MgZn2O3 [Imm2], (010) surface, 9.7 Å film
functional: rigid-ion Morse (force field)
specific surface energy: 1.28 J/m2

Nb<sub>2</sub>CTe [Imm2], (100) face, d<sub>slab</sub> = 8.0 Å
functional: DFT (PBE)
specific surface energy: 0.95 J/m2

intermetallic TaAg<sub>3</sub> [Pm-3m], (111) face, d<sub>slab</sub> = 9.6 Å
functional: EAM (force field)
specific surface energy: 0.78 J/m2

Ni2ZnCu [Fm-3m], (110) surface, 8.0 Å film
functional: WC
remark: doubtful: it includes the strain energy of another functional's geometry
specific surface energy: 1.92 J/m2

Zr<sub>2</sub>CSn MAX phase [P6<sub>3</sub>/mmc], (11-20) face, d<sub>slab</sub> = 6.8 Å
functional: PET-MAD-S 1.6 (machine-learned potential)
specific surface energy: 2.08 J/m2

niobium pentoxide [Pmmn], (010) face, d<sub>slab</sub> = 19.3 Å
functional: r²SCAN+D3(BJ)
specific surface energy: 0.93 J/m2

CuPt-ordered InGaAs2 [R3m], (11-20) surface, 6.2 Å film
functional: DFT (PBEsol)
specific surface energy: 0.61 J/m2

trigonal tellurium, (0001) face, d<sub>slab</sub> = 6.0 Å
functional: PET-OMat-S (machine-learned potential)
specific surface energy: 0.18 J/m2

sodium copper oxide Na<sub>2</sub>CuO<sub>2</sub> [Immm], (010) face, d<sub>slab</sub> = 9.1 Å
functional: DFT (PBEsol)
remark: doubtful: it includes the strain energy of another functional's geometry
specific surface energy: 0.61 J/m2

AlBiO3 [R-3], (11-20) surface, 7.6 Å film
functional: DFT (r2SCAN)
specific surface energy: 0.86 J/m2

intermetallic Au<sub>2</sub>In<sub>3</sub>Sn [R3m], (11-20) face, d<sub>slab</sub> = 4.6 Å
functional: PET-OMAD-S (machine-learned potential)
specific surface energy: 0.63 J/m2

Rb2SnF6 [P-3m1], (10-10) surface, 21.4 Å film
functional: DFT (PBE)
specific surface energy: 0.16 J/m2

MgAg2 [Cmcm], (001) surface, 11.9 Å film
functional: DFT (PBEsol)
specific surface energy: 0.93 J/m2

orthorhombic cadmium stannate, (010) face, d<sub>slab</sub> = 5.0 Å
functional: DFT (PBE)
remark: doubtful: it includes the strain energy of another functional's geometry
specific surface energy: 1.06 J/m2

LiAlPI [R3m], (11-20) surface, 4.2 Å film
functional: DFT (r2SCAN)
remark: doubtful: it includes the strain energy of another functional's geometry
specific surface energy: -0.46 J/m2

ordered In<sub>0.8</sub>Ga<sub>0.2</sub>As [Imm2], (100) face, d<sub>slab</sub> = 6.5 Å
functional: SCAN
remark: doubtful: it includes the strain energy of another functional's geometry
specific surface energy: 0.61 J/m2